DFT results

With r2SCAN+rVV10//rev-vdW-DF2, we obtain for the reaction CH3OH* → CH2OH* + H* on Mo(110) precovered with 7.1 F per nm² (1.12 nm² cell) (remark: the same calculation in rev-vdW-DF2 missed its lab check on clean surfaces' barriers; the barrier may be too high, as the path starts above the reactants' lowest state; the layer rearranges into a higher form than its reference, and a lower one may exist; any barrier to entering the layer is left out) an apparent activation energy relative to the gas-phase reactant of -0.08 eV.
Calculations on the reaction Ru(acac)2(CO)2* → Ru(CH3C(O)CHC(CH2)O)(acac)(CO)2* + H* on Ru(0001) precovered with 1.9 acac per nm² (1.59 nm² cell, acac: acetylacetonate) with optB88-vdW//rev-vdW-DF2 (remark: the same calculation in rev-vdW-DF2 missed its lab check on clean surfaces' barriers; any barrier to entering the layer is left out) yield an apparent activation energy relative to the gas-phase reactant of -2.09 eV.
With rev-vdW-DF2, we obtain for O$_2$* → 2 O* on Cl-precovered Rh(111) (4.0 Cl/nm²) (1.01 nm² surface supercell) (remark: this method missed its lab check on clean surfaces' barriers; any barrier to entering the layer is left out) an apparent activation energy relative to the gas-phase reactant of -1.36 eV.